Simulation summary

Substitutional Br on the O site (next to 1 Cd and 3 Mg) in triclinic CdMgO3Zn (space group P1) (1-in-12 replacement) was studied in DFT-PBE (remark: doubtful: it includes the strain energy of another functional's geometry), where its substitution energy equals 2.8 eV.
Within r2SCAN+rVV10, Ge substituting for B in calcite-type GaBO3 (space group R-3c) (1 in 8) is found to have a substitution energy of 5.7 eV.